Simulation summary

At the rVV10 level, C10H10F6BrN2P (C2/m) (remark: doubtful) shows a directional harmonic mean hole mass ⟨1/mh*⟩⁻¹ of 2.247 mₑ.